According to RPBE, orthorhombic Zn4Ni5Si2 in No. 71 (slab: large) (remark: +0.42 eV and +0.78 eV on other faces) has a COOH adsorption energy minus HCOO adsorption energy using the RPBE functional of 0.49 eV.